Simulation summary

Crystal, Symmetry, Theory, Remark, Theoretical bandgap [eV]
BePuO4(OH), C2/c, DFT-HSE06, -, 2.94
PmTeCl, P4/nmm, r²SCAN+rVV10, 4f levels left out, 0.72